Computed values

1. bixbyite In2O3, defect pair of a substitutional germanium impurity at the indium site and a substitutional magnesium impurity at the indium site, charge +1, spin 1/2, on the In site with 6 O at a mean 2.18 Å and the In site with 6 O at a mean 2.19 Å, about C1 symmetry, nucleus: O with 1 Mg at 2.09 Å and 3 In at 2.21 to 2.23 Å, 2.53 Å from the atom with the most spin: PBEsol on HSE06 geometries (remark: a lower, rearranged state exists) a_iso(¹⁷O) -19.7 MHz, anisotropic part b of the ¹⁷O hyperfine interaction (A∥ = a_iso + 2b) -33.1 MHz, ¹⁷O nuclear quadrupole coupling e²Qq/h -3.05 MHz, N↑ − N↓ in the atom's Voronoi cell 0.212 electrons
2. amorphous InGaZnO_x (In/Ga/Zn molar ratio 10/1/1), O atom (bonded to 3 In and 1 Zn; 2.87 Å from the defect) at interstitial H (charge -1; as H on metal; nearest metals In at 1.8 Å, Zn at 2.7 Å, In at 2.9 Å, In at 3.3 Å and Ga at 3.3 Å): HSE06 on r²SCAN geometries (remark: such values missed their lab check; a learned potential made the glass; the structure isn't a minimum in HSE06; usually not the lowest form at this charge) oxygen-17 quadrupolar coupling C_Q 1.81 MHz
3. amorphous InGaZnO_x (In/Ga/Zn molar ratio 3/2/1), O atom (bonded to 1 In and 2 Ga; 2.65 Å from the defect) at an O vacancy holding one H (charge -1; as H on metal; the missing O was bonded to 1 In and 2 Ga; nearest metals Ga at 1.8 Å, In at 2.4 Å, Ga at 2.8 Å, In at 3.4 Å and Ga at 3.5 Å): r2SCAN (remark: such values missed their lab check; a learned potential made the glass; it may ionize in a larger cell; metals trap two of the electrons, and in HSE06 such forms are almost never as stable as charge +1) oxygen-17 quadrupolar coupling C_Q 5.45 MHz, electric-field-gradient (EFG) asymmetry η 0.14
4. gaseous In(OEt)3, name: triethoxoindium: G0W0@ωB97X-D3(BJ)//ωB97X-D3(BJ) (remark: not checked against measurements) negative of the energy of occupied level 2 relative to vacuum, counted from the highest, degenerate levels grouped 10.2 eV, negative of the energy of occupied level 3 relative to vacuum, counted from the highest, degenerate levels grouped 10.4 eV, negative of the energy of occupied level 4 relative to vacuum, counted from the highest, degenerate levels grouped 11.1 eV, negative of the energy of occupied level 5 relative to vacuum, counted from the highest, degenerate levels grouped 13.0 eV, negative of the energy of occupied level 6 relative to vacuum, counted from the highest, degenerate levels grouped 13.4 eV, negative of the energy of occupied level 7 relative to vacuum, counted from the highest, degenerate levels grouped 14.1 eV
5. SiO2(101) (α-cristobalite, 4.9 single silanols/nm²), band of the Hf-Cl stretch of Cl bonded to Hf (2 modes per cell) at the reacting site after the step O-HfCl3* + MeNH2 → O-HfCl2(NHMe)* + HCl (earlier: HfCl4 binds at O-H and loses Cl as HCl), simulation cell of 1.6 nm²: PBEsol (remark: such values missed their lab check in r2SCAN+rVV10; another conformer than in r2SCAN+rVV10; the product may have lower forms; less sure, as it couples to atoms that were held) intensity-weighted band centre (harmonic) 354 cm⁻¹
6. WC in P-6m2, #187, free-standing (0001) nanofilm (thickness 1.28 nm), thickness 9 atomic layers, two W-terminated surfaces, plus an ordered top-side F adlayer, areal density 6.8 at./nm², T = 300 K, I ∥ [1-100]: PBEsol on rescaled r²SCAN geometries (remark: not checked against measurements) ballistic Landauer conductance per unit width at μ − EF = -0.2 eV 6.08 G₀/nm, ballistic Landauer conductance per unit width at μ − EF = -0.1 eV 6.16 G₀/nm, ballistic Landauer conductance per unit width at μ − EF = +0.1 eV 6.78 G₀/nm, ballistic Landauer conductance per unit width at μ − EF = +0.2 eV 6.95 G₀/nm
7. 2-atom Co cluster on bare CoSi2(111), ending in a Si-Co-Si trilayer, most stable flat-lying geometry: r²SCAN+rVV10 (remark: the flat form isn't level) minimum Co–Co distance within the cluster 2.42 angstrom, minimum distance to surface Si atoms 2.24 angstrom, overall charge state of the cluster from Bader charge analysis 0.14 e, ms of the cluster (Hirshfeld, net) 3.5 Bohr magnetons, cluster–substrate binding energy excluding the relaxation of the detached cluster (positive = bound) 7.55 eV
8. 4H-SiC in P6_3mc, #186, defect pair of a substitutional boron impurity at the silicon site and a substitutional chlorine impurity at the carbon site, 4H polytype, charge +1, spin 1/2, on the hexagonal site of C and the quasi-cubic site of Si, about C1 symmetry, nucleus: Si with 4 C at 1.87 to 1.90 Å, 3.14 Å from the atom with the most spin: PBEsol on HSE06 geometries (remark: rough, as it's sensitive to the k-mesh; the isotropic part lacks core polarization) isotropic part of the ²⁹Si hyperfine tensor -28.6 MHz, axial component b of the ²⁹Si hyperfine tensor (A∥ = a + 2b) -1.18 MHz
9. m-HfO2, defect pair of a substitutional calcium impurity at the hafnium site and a substitutional nitrogen impurity at the oxygen site, global-minimum configuration found for each charge state: HSE06 (remark: the supercell may bias an open shell's anisotropy; not checked against measurements) change in defect formation energy at -1.5% volumetric strain under hydrostatic deformation, charge state 0 131 meV, change in defect formation energy at +1.5% volumetric strain under hydrostatic deformation, charge state 0 -121 meV, formation energy at -2% (001) biaxial strain relative to the unstrained crystal, q = 0 326 meV, formation energy at +2% (001) biaxial strain relative to the unstrained crystal, q = 0 -354 meV, formation energy relative to the unstrained crystal at -1% strain under [100] uniaxial stress, defect charge 0 52 meV, formation energy relative to the unstrained crystal at +1% strain under [100] uniaxial stress, defect charge 0 -52 meV
10. tetragonal TiSrO3, substitutional osmium impurity at the titanium site, spin magnetic moments of 3 and 2 μB in charge states +1 and 0, respectively: HISS + one-dimensional multiphonon theory with HSE06 coupling (remark: depends on the cell's size; may include a distortion of the host itself; from an extrapolated curve; such values missed their lab check badly, and real capture can be far faster) σn (direct multiphonon, 300 K, q = +1) 1.4e-14 cm²
11. reaction Ir(C2H4)2(Cp)* → Ir(C2H4)2* + (Cp)* on Ir(111) precovered with 7.4 O per nm², A = 1.61 nm²: harmonic transition-state theory on RPBE//rev-vdW-DF2 (remark: the barrier may be far too high, as the path may not begin at the reactant's lowest pose; DFT didn't follow the whole path; may be too fast, as any rise to the separated fragments isn't counted; the reactant is unbound in this method, so this means little) log10(k1/s⁻¹), forward step, T = 200 °C -4.1, log10(k1/s⁻¹), forward step, T = 300 °C -1.1, log10(k1/s⁻¹), forward step, T = 400 °C 1.1
12. O vacancy in a-InGaZnO4 (quench rate 270 K/ps), independent structural model 5 with 168 atoms: HISS + transition-state theory with r²SCAN prefactors (remark: a learned potential made the glass; not checked against measurements; corrected for the glass's own relaxation; a lower path may be missing) base-10 logarithm of the defect diffusivity in cm²/s at 100 °C, Fermi energy at the conduction band edge, with trapping at charge 0 -29.7, base-10 logarithm of the defect diffusivity in cm²/s at 200 °C, Fermi energy at the conduction band edge, with trapping at charge 0 -23.9
13. Mo_2 cluster on the clean GaAs(110) surface, minimum-energy geometry found, adsorbate–surface reaction allowed: r²SCAN+rVV10 (remark: this method missed its lab check; may include a change of the surface itself; an atom lies within the surface; it reacts with the surface, and a lower structure may well be missing) Eb/n relative to isolated adatoms (positive = attractive) 0.67 eV
14. aqueous cleavage of the Si-H bond of Si(OH)-H on an edge of a ten-atom cage cut from silicon and capped with H, as on a (100) face (a cluster model of silicon) by water (helped by NH3), explicit solvation by 3 further H2O, 1 mol dm⁻³ etchant, by an associative mechanism: ωB97M-V/SMD//B3LYP-D4 (remark: this method missed its lab check; no saddle was found, so a constrained structure stands in for it) ΔE_elec of the Si–H bond-breaking transition state TS2 vs. separated reactants 11.2 kJ mol⁻¹
15. thermal ALD cycle RuCp2/purge/O3/purge for Ru growth on Ru(10-11), doses: 10 Pa for 2 s then 100 Pa for 10 s, with 5 s purges: a mean-field microkinetic model on RPBE//rev-vdW-DF2 (worse than guessing on published processes) (remark: this model missed its lab check; the model has no sink for the precursor's carbon, so any that stays limits growth; saturation is unsure, as dense layers rebuild the surface; no growth of Ru, with solid RuO2 favoured; that may be false, as this functional puts deposition too far uphill) net growth per cycle (GPC) of Ru at 100 °C 0.00 atoms/nm², net growth per cycle (GPC) of Ru at 200 °C 0.00 atoms/nm²
16. TiSi2 in Fddd, #70, freestanding nanowire (growth direction [001], diameter 0.43 nm), a shortest and c longest, Ti3Si6 per period, 9 atoms in total: r2SCAN (remark: partly reconstructed from the ideal cut; magnetic here, unlike the bulk, perhaps spuriously; another spin state competes) smeared DOS at EF (Fermi level inside the gap) 0.0098 states/(eV atom)